{"formula": "MgCu2GeSe4", "sg": "#31", "xc": "HSE", "calculated min. direct gap [eV]": 1.37}
{"formula": "Sr2Hg2U3O12", "sg": "C2/m", "xc": "HSE", "calculated min. direct gap [eV]": 2.62}